Simulation summary

a near-interface O vacancy with incorporated H in the Si4O5N2/Si(001) stack (4.7 Å deep in a-Si4O5N2, measured from interface 1) was studied in HISS (remark: one site in one model; the defect moves or rebonds away from this site; its rebonding leaves an atom further out short of a bond; the passivant doesn't stay bonded at the defect; its depth differs with its charge; not checked against measurements), where its energy released on binding a free H atom, with the defect in charge state +2 both before and after equals 2.19 eV.
Within transition-state theory on r2SCAN+rVV10, one He atom in amorphous In2O3 (at one cell's bottleneck, in a ring of 3 In and 3 O atoms, centred 1.82 Å from the nearest atom of the undisturbed glass, closest contact He to O 2.03 Å) (remark: not checked against measurements; a learned potential made the glass; uncertain by an order of magnitude or more; a real film may be far more permeable) is found to have a log10 of that cell's dilute-gas permeability in mol/(m s Pa) at 25 °C of -44.9, a log10 of that cell's dilute-gas permeability in mol/(m s Pa) at 200 °C of -33.3 and a log10 of that cell's dilute-gas permeability in mol/(m s Pa) at 400 °C of -27.5.
An In atom (bonded to 5 O; 3.79 Å from the defect) at an O vacancy (charge +2; the missing O was bonded to 2 In and 1 Ga; nearest metals Ga at 2.1 Å, In at 2.4 Å, In at 2.4 Å, In at 3.5 Å and Ga at 3.7 Å) in a-InGaZnO (In:Ga:Zn = 3:2:1) was studied in DFT-r2SCAN (remark: not checked against measurements; a learned potential made the glass; without the cell's charged background, about 0.2 eV higher per unit of positive charge; with the core hole its sign may differ), where its initial-state In 1s core-level binding energy shift relative to the In average in the defect-free film equals 0.23 eV and its initial-state In 1s core-level binding energy shift relative to the same atom in the defect-free structure equals 0.18 eV.
An O atom (bonded to 1 In and 2 Ga at 1.87 to 2.16 Å) in amorphous indium gallium oxide with an atomic In:Ga ratio of 2:1 (defect-free, melt-quenched sample 6) was studied in HSE06 on r2SCAN geometries (remark: such values missed their lab check; a learned potential made the glass), where its ¹⁷O quadrupole coupling C_Q (eQV_zz/h) equals 4.54 MHz.
Within HISS + transition-state theory with a kT/h prefactor, an intact Si-O bond near the SiO2/Si interface on the (001) face (0.7 Å into the amorphous SiO2 from interface 1, total charge 0, reaction: among the atoms of Si-O + HF, a step that breaks F-H and forms Si-F and O-H) (remark: one path at one site in one model; a more direct path may be much lower; the reactants have a lower arrangement; not checked against measurements) is found to have a common logarithm of the forward rate coefficient in s⁻¹, with zero-point correction, at 125 °C of 1.6 and a common logarithm of the forward rate coefficient in s⁻¹, with zero-point correction, at 400 °C of 6.5.
A top Zr atom (originally bonded to 6 F; already out on the surface, 6.4 Å from its lattice site) carrying 1 I (the surface has 1 F fewer) on F-terminated m-ZrO2(-111) (18.0 F nm⁻²) (1.33 nm² supercell with the surface rebuilt) was studied in r2SCAN+rVV10 (remark: the surface has many rebuilt forms, and lower ones may exist; the surface is metastable, as it has a lower form), where its atomic charge of Zr from Bader analysis equals 2.67 e, its outward shift of the Zr atom equals 0.00 Å, its minimum Zr-surface bond length equals 2.20 Å and its number of remaining Zr–surface bonds equals 3.
a single Ir adatom at an A step (with a square microfacet) of fcc Co(111) was studied in r2SCAN+rVV10 (remark: this method missed its lab check on metal adatoms), where its adsorption energy at the step foot, relative to the free atom (negative = bound) equals -6.870 eV.
Within DFT-r2SCAN, interface diffusion of Ru along the Rh(111)‖3C-SiC(111) coincidence interface (Si-terminated 3C-SiC) (4:3 supercell match, relative rotation 30°, with the strain (0.7% and 0.7%) applied to SiC) (remark: this method missed its lab check; an idealized interface) is found to have a relative stability of substitutional Ru (energy above the lowest-energy Ru state there) of 0.00 eV and a relative energy of the substitutional Ru–vacancy pair on Rh sites, referenced to the most stable Ru state there of 1.45 eV.
the gas-phase ligand exchange MoHCp(CO)3 + Zn(C2H5)2 → Mo(C2H5)Cp(CO)3 + ZnH(C2H5) was studied in ωB97M-V//ωB97X-D3(BJ), where its Eckart tunneling correction factor for the highest transition state at 100 °C equals 1.1, its Eckart tunneling correction factor for the highest transition state at 200 °C equals 1, its Eckart tunneling correction factor for the highest transition state at 300 °C equals 1 and its Eckart tunneling correction factor for the highest transition state at 400 °C equals 1.
Within DFT-HSE06, a Li–Li defect pair (LiZn–LiZn) in zinc monoxide (charge -1, spin 1/2, about C1 symmetry, nucleus: O with 4 Zn at 1.95 to 1.99 Å, 3.06 Å from the atom with the most spin) is found to have a ¹⁷O A-tensor eigenvalue of smallest magnitude of 1.49 MHz, a principal component of A(¹⁷O) with the second-largest magnitude of 1.60 MHz, a principal component of A(¹⁷O) with the largest absolute value of -11.0 MHz and a core-polarization contribution to the ¹⁷O isotropic hyperfine coupling constant of 3.39 MHz.
An O atom (bonded to 1 Si at 1.61 Å and 1 Hf at 2.00 Å with an angle of 130°; 4.9 Å from the defect's centre; 0.8 Å into the amorphous SiO2 from the interface) at an O vacancy with added 2 H (charge +2; 0.1 Å into the monoclinic HfO2 from the interface) in a stack of interface model of monoclinic HfO2(001) on a-SiO2 was studied in r2SCAN ΔSCF on HSE06 geometries (remark: atoms' shifts narrowly missed their lab check; one small model of the interface; includes this model's interface dipole), where its ΔBE of O 1s (reference: mean line inside monoclinic HfO2, defect absent) equals 0.65 eV.
Hf-site Au (AuHf) in m-hafnium dioxide (q = -3, Au displaced from the lattice site on relaxation, similar to a vacancy–interstitial complex) was studied in DFT-HSE06, where its d(Au–O) for the 4th closest O atom among the neighbours of Au and of its initial site equals 2.66 Å, its stretching constant k(Au–O) for the 4th nearest O among atoms neighboring Au or its starting site equals 1.9 eV/Å², its d(Au–O) for the 5th closest O atom among the neighbours of Au and of its initial site equals 3.09 Å, its stretching constant k(Au–O) for the 5th nearest O among atoms neighboring Au or its starting site equals 0.3 eV/Å², its d(Au–O) for the 6th closest O atom among the neighbours of Au and of its initial site equals 3.22 Å and its stretching constant k(Au–O) for the 6th nearest O among atoms neighboring Au or its starting site equals -0.3 eV/Å².